Computed values

At the G0W0@r2SCAN, before the exciton level, Tl3VO4 (Imm2) shows a calculated band gap by G0W0, before the exciton of 3.83 eV. At the G0W0@r2SCAN, before the exciton level, scheelite-type SrMoO4 shows a calculated band gap by G0W0, before the exciton of 6.22 eV. According to G0W0@r2SCAN, before the exciton, Ca3P3N7 (P2/c) has a calculated band gap by G0W0, before the exciton of 5.46 eV. At the G0W0@r2SCAN, before the exciton level, alpha-SrCN2 shows a calculated band gap by G0W0, before the exciton of 5.95 eV. According to G0W0@r2SCAN, before the exciton, antifluorite Na2S has a calculated band gap by G0W0, before the exciton of 4.78 eV. According to G0W0@r2SCAN, before the exciton, BaB2O4 (P-1) has a calculated band gap by G0W0, before the exciton of 7.90 eV. At the G0W0@r2SCAN, before the exciton level, Ba(NH2)2 (C2/m) shows a calculated band gap by G0W0, before the exciton of 4.67 eV. According to G0W0@r2SCAN, before the exciton, Sc(SO4)Br (Pnma) has a calculated band gap by G0W0, before the exciton of 6.63 eV. At the G0W0@r2SCAN, before the exciton level, Li3PS4 (I-42m) shows a calculated band gap by G0W0, before the exciton of 5.06 eV. At the G0W0@r2SCAN, before the exciton level, KMg2InCl6 (Pmn21) shows a calculated band gap by G0W0, before the exciton of 6.23 eV. According to G0W0@r2SCAN, before the exciton, RbAlO2 (Fd-3m) has a calculated band gap by G0W0, before the exciton of 6.62 eV. According to G0W0@r2SCAN, before the exciton, ZrSnCl6 (R-3) has a calculated band gap by G0W0, before the exciton of 4.10 eV.